formula	symmetry	system	method	remark	result
CuNaKAs	Ama2	-	GGA-PBEsol	doubtful	mean electronic dielectric constant ε_∞ 8.527; zero-frequency electronic refractive index (directional average) 2.920
Cu4Cs4TeSe3	Cm	-	GGA-PBEsol	-	mean electronic dielectric constant ε_∞ 4.680; zero-frequency electronic refractive index (directional average) 2.163
GaAlZnSe3Te	P1	-	GGA-PBEsol	-	mean electronic dielectric constant ε_∞ 7.922; zero-frequency electronic refractive index (directional average) 2.815
RbAuSe2O8	P-1	-	r2SCAN+D3(BJ)-ATM	-	mean electronic dielectric constant ε_∞ 3.216; zero-frequency electronic refractive index (directional average) 1.793
AuRbS2	Pmmm	on the lattice of KAuS2	GGA-PBEsol	doubtful	mean electronic dielectric constant ε_∞ 6.392; zero-frequency electronic refractive index (directional average) 2.528
ordered BaSe0.5Te0.5	R-3m	-	r²SCAN	-	mean electronic dielectric constant ε_∞ 5.079; zero-frequency electronic refractive index (directional average) 2.254; n_e − n_o -0.004
Zn3BeTe4	I-42m	-	r²SCAN	-	mean electronic dielectric constant ε_∞ 7.603; zero-frequency electronic refractive index (directional average) 2.757; n_e − n_o -0.010
CdPb3Se4	C2/m	-	GGA-PBEsol	doubtful	mean electronic dielectric constant ε_∞ 19.40; zero-frequency electronic refractive index (directional average) 4.405